rev-vdW-DF2//r²SCAN+rVV10 predicts that the reaction O-H* + Ru(dmbd)(CO)3 → O-Ru(CO)3(dmbd·H)* (Ru(dmbd)(CO)3 = tricarbonyl(2,3-dimethylbutadiene)ruthenium) on a-Ta₂O₅ with an OH site density of 4.7 sites/nm² (lateral cell area: 1.27 nm²) (remark: not checked against measurements; one patch of a glass that a learned potential made; the slab has a lower form) has an adsorbed-product state energy with respect to the isolated reactants (with annealing of the surface) of -1.00 eV. RPBE//rev-vdW-DF2 predicts that the elementary step CH₃CH₂CH₂CH₂* + * → CH₃CH₂CH₂CH* + H* on Al₃Ti(110) with Al termination (remark: not checked against measurements) has a ΔE_rxn (species adsorbed separately) of 0.55 eV. r²SCAN+rVV10 predicts that the reaction [C2H5O]* + MoO2Cl2 → Cl* + [C2H5O]MoO2Cl at a full inhibitor layer of ethanol (bound by EtOH + OH* → C2H5O* + H2O; 3.4 per nm²), less one molecule per cell, on W native oxide, modeled as a-WO₃ with 4.1 OH/nm² (lateral cell area: 1.46 nm²) (remark: not checked against measurements; one patch of a glass that a learned potential made) has a reaction energy from the separated reactants to the adsorbed products of -0.50 eV and a reaction energy to the fully separated products, referenced to the separated reactants of 0.36 eV. rev-vdW-DF2//r²SCAN+rVV10 gives the reaction MoOF4 → MoOF3* + F* on amorphous Si₃N₄, surface groups: 4.3 NH₂/nm² + 4.3 NH/nm² (lateral cell area: 1.16 nm²) (remark: not checked against measurements; its edge-sharing tetrahedra may be unusually reactive; one patch of a glass that a learned potential made; other bonds change too; the slab has a lower form) a reaction energy from the separated reactants to the adsorbed products of -1.85 eV. RPBE//rev-vdW-DF2 predicts that the surface reaction SiCl₃N(C(CH₃)(NCH₃))(CH₃)(ads) → Me-amd(ads) + SiCl₃(ads) on CoSi(100) (Co/Si termination) (Me-amd: N,N'-dimethylacetamidinate) (remark: not checked against measurements; a lower, chelated state may have been missed) has a ΔE_rxn (species adsorbed separately) of -1.87 eV. optB88-vdW//rev-vdW-DF2 gives the elementary step CH₂OH* + * → HCHO* + H* on RuAl(100) with Al termination (remark: not checked against measurements) a ΔE_rxn (species adsorbed separately) of -0.41 eV. r²SCAN+rVV10//rev-vdW-DF2 gives the reaction acac* + NH3* → Hacac* + NH2* on Ir(111) (Hacac: acetylacetone (enol), acac: acetylacetonate) (remark: not checked against measurements) a ΔE_rxn (species adsorbed separately) of 0.37 eV. RPBE//r²SCAN+rVV10 gives the reaction Si2H6(g) → SiH3* + SiH3* (dissociative adsorption; SiH3 goes to the C atom and SiH3 to the Si atom) at an atom of a step's edge and a top atom bonded to it (bare Si and bare C) on 4H-SiC(0001̄) with single-bilayer steps and hydrogen passivation everywhere but the reaction site (2.62 nm² slab cell) (remark: not checked against measurements; other bonds change too; the product isn't quite the equation's) an energy change on going from the separated reactants to the product of -0.41 eV. optB88-vdW//r²SCAN+rVV10 predicts that the reaction Hf(NMe2)4 → C8H23HfN4* + H* (by C-H scission; Hf(NMe2)4 = tetrakis(dimethylamido)hafnium) on bare WC(0001), ending in W (lateral cell area: 0.88 nm²) (remark: not checked against measurements) has a reaction energy from the separated reactants to the adsorbed products of -4.85 eV. rev-vdW-DF2//r²SCAN+rVV10 gives the reaction O-H* + HfCp(NMe2)3 → O-Hf(C5H5)(NMe2)2* + HNMe2 (HfCp(NMe2)3 = (cyclopentadienyl)tris(dimethylamido)hafnium) on a-SiO₂ with an OH site density of 4.1 sites/nm² (lateral cell area: 1.45 nm²) (remark: not checked against measurements; one patch of a glass that a learned potential made; the slab has a lower form) a reaction energy from the separated reactants to the adsorbed products of -1.79 eV, a reaction energy to the fully separated products, referenced to the separated reactants of -1.66 eV and a desorption energy of the gaseous by-product of 0.13 eV. r²SCAN+rVV10 predicts that the reaction Si-H + HCl → Si-Cl + H2 of one molecule with one Si-H bond in amorphous Si₄₀C₄₄H₆₀ (SiC:H, [H] = 42 at.%) (local environment of one 1.49 Å bond selected for an energetically low transition state: target Si linked to 1 H and 3 C, outgoing H to 1 Si) (remark: this method missed its lab check on reaction energies; the glass is a bond-switching model) has an E(reacted glass) + E(gas-phase by-product) − E(pristine glass) − E(gas-phase reactant) of -0.87 eV. r²SCAN+rVV10//rev-vdW-DF2 predicts that the reaction Ru(CH3C(O)CC(CH3)O)(acac)* → Ru(acac)* + CH3C(O)CC(CH3)O* on Ru/Si-terminated CsCl-type RuSi(110) (acac: acetylacetonate) (remark: this method puts whole depositions too far uphill) has a ΔE_rxn (species adsorbed separately) of 0.19 eV.